DFT results

Task: estimate the DFT-r2SCAN result for an H atom (neighbours Ga at 1.62 Å (which has 3 O), In at 2.14 Å (4 O); nearest O at 2.78 and 2.81 Å) at an O vacancy holding one H (charge 0; as H on metal; the missing O was bonded to 2 In and 1 Ga; nearest metals Ga at 1.7 Å, In at 2.3 Å, In at 3.3 Å, Ga at 3.5 Å and Zn at 3.7 Å) in a-InGaZnO4 obtained at a quenching rate of 270 K ps⁻¹ (remark: not checked against measurements; a learned potential made the glass; this form is never the stable one in HSE06).
Answer: isotropic ¹H hyperfine coupling 14.6 MHz, principal ¹H hyperfine value (smallest in size) 12.2 MHz, principal ¹H hyperfine value (middle in size) 12.4 MHz and principal ¹H hyperfine value (largest in size) 19.2 MHz